Calculated properties

1. the gas-phase dissociative ionization e⁻ + P(OEt)2 → P(OEt) + OEt⁺ (rearranged) + 2 e⁻: CCSD(T)//ωB97X-D3(BJ) (remark: not checked against measurements) reaction threshold energy from thermochemistry at 0 K 9.91 eV
2. clean amorphous InGaZnO₄ surface, etch step *GaBr2 + HBr(g) → *GaBr2-Br + H (on 1 Br) (HBr splitting its H-Br bond; once the site has reacted with 2 HBr), at a site with one Ga that starts bonded to O at 1.86, O at 1.96, O at 2.01, O at 2.03 and Br at 2.36 Å, 1.16 nm² cell: r2SCAN+rVV10 (remark: one patch of a glass that a learned potential made; the path only exchanges a proton, and ends with the molecule whole; the reference surface relaxed to a lower form; the site starts with other ligands than the equation's; charges from the smooth valence density) total QTAIM charge of the gas-derived atoms at the transition state -0.07 e